Compound  Case  Method  Remark  Result
hydrogen-passivated silicon (001) 2×1 surface having SB steps with rebonded edge atoms  reaction SnH4(g) + H* → SnH3* + H2(g) (exchange with a surface group; the two bonds swap partners) at a surface Si atom that is rebonded to a step, cell cross-section 4.73 nm² parallel to the surface  rev-vdW-DF2//r²SCAN+rVV10  not checked against measurements; a lower path may exist  activation energy from the adsorbed state 2.05 eV; transition-state energy relative to the separated reactants 1.81 eV; reverse barrier height with respect to the products in their adsorbed state 2.33 eV; overall reaction barrier, maximum energy rise from any state to a subsequent state, including product desorption 2.05 eV
Si0.5Ge0.5(100), with OH on each dimer's Si and H on its Ge, on alternate sides of the row  etch step (*Ge)(*GeH)(*Si)Si(OH) + H2O(g) + H2O(g) → (*Ge)(*GeH)Si(OH)2 + *SiH + H2O(g) (H2O breaking the Si-Si back bond, with a second H2O as the proton's relay), at the Si that starts bonded to O at 1.66, Si at 2.36, Ge at 2.40 and Ge at 2.47 Å, whose 2.36 Å bond breaks, 1.22 nm² cell  rev-vdW-DF2//r²SCAN+rVV10  r2SCAN+rVV10 missed its lab check on barriers; one random arrangement of the alloy  activation energy from the adsorbed state 1.67 eV; transition-state energy relative to the separated reactants 0.36 eV; energy barrier for the back reaction from the adsorbed product complex 1.34 eV
α-cristobalite SiO2(101) with 4.9 single silanols per nm²  etch step (*NH)(*O)2SiF + HF(g) → (*NH)(*O)SiF2 + *OH (HF breaking the Si-O back bond; NH in place of one of the site's O neighbours), 1.63 nm² cell  rev-vdW-DF2//r²SCAN+rVV10  r2SCAN+rVV10 missed its lab check on barriers  activation energy from the adsorbed state 1.45 eV; transition-state energy relative to the separated reactants 0.82 eV; reverse barrier 0.38 eV
bare Cu(111)  reaction MoCl5 → MoCl5* (between the inhibitors) at a full inhibitor layer of butanethiol (bound by BuSH → C4H9S* + ½ H2; 6.1 per nm²), less one molecule per cell,, 1.48 nm² cell  rev-vdW-DF2//r²SCAN+rVV10  not checked against measurements; the adsorbed precursor is ionized, so this holds only at about one per cell; the top may be a constrained point on the way into the layer  activation barrier from the adsorbed state 0.58 eV
amorphous Si3N4, surface groups: 4.3 NH2/nm² + 4.3 NH/nm²  reaction N-H* + AsH3 → N-AsH2* + H2, cell footprint 1.16 nm²  optB88-vdW//r²SCAN+rVV10  r2SCAN+rVV10 missed its lab check on barriers; its edge-sharing tetrahedra may be unusually reactive; one patch of a glass that a learned potential made; the saddle covers only part of the step; the slab has a lower form  activation barrier from the adsorbed state 2.20 eV; transition-state energy relative to the separated reactants 1.80 eV
bare W(110) surface  reaction H2 → H* + H*, cell footprint 1.13 nm²  r²SCAN+rVV10  this method missed its lab check on barriers; the adsorbed molecule has a nearly broken bond  activation barrier from the adsorbed state 0.03 eV
otherwise H-passivated Ge(001)-2×1 surface  reaction H2S(g) → SH* + H* (dissociative adsorption) at the two atoms of one dimer (bare Ge and bare Ge), cell cross-section 2.56 nm² parallel to the surface  rev-vdW-DF2//r²SCAN+rVV10  r2SCAN+rVV10 missed its lab check on barriers  activation energy from the adsorbed state 0.28 eV; transition-state energy relative to the separated reactants -0.31 eV; reverse barrier 1.18 eV
bare Mo(110)  reaction BCl3 → BCl2* + Cl* (dissociative adsorption), 1.12 nm² cell  RPBE//r²SCAN+rVV10  r2SCAN+rVV10 missed its lab check on barriers  activation energy from the adsorbed state 0.11 eV; transition-state energy relative to the separated reactants -0.85 eV; reverse barrier 0.93 eV
pristine TiN(100)  reaction benzotriazole → C6H4N3* + H* (by N-H scission, with the H going to the surface's N), cell footprint 1.16 nm²  RPBE//r²SCAN+rVV10  r2SCAN+rVV10 missed its lab check on barriers  activation barrier from the adsorbed state 0.56 eV; transition-state energy relative to the separated reactants 0.78 eV
hydroxylated monoclinic ZrO2(-111), with 4.5 bridging OH per nm²  reaction O-Hf(NMe2)3* + H2O → O-Hf(NMe2)2(OH)* + HNMe2 (co-reactant's ligand exchange; following O-H* + Hf(NMe2)4 → O-Hf(NMe2)3* + HNMe2; the grafted Hf is bonded to two O of the surface), 1.33 nm² cell  HSE06-D3(BJ)//r²SCAN+rVV10  r2SCAN+rVV10 missed its lab check on barriers; the barrier may be largely the molecule's release from another site  activation energy from the adsorbed state 1.33 eV; transition-state energy relative to the separated reactants 0.15 eV; reverse barrier height with respect to the products in their adsorbed state 0.97 eV